Calculated properties

Task: estimate the DFT-r2SCAN result for Re₂WHfN₆ in Cmcm.
Answer: K0 254 GPa

Q: What does DFT-r2SCAN give for ReVFeSr₃O₉ in P3m1?
A: The K0 is 176 GPa.

Q: What does r2SCAN+U give for PdFe₂F₆ in P4₂/mnm?
A: The K0 is 108 GPa.

Q: What does DFT-r2SCAN give for Tb₈P₂Se₇ in P3̄1m?
A: The K0 is 72 GPa.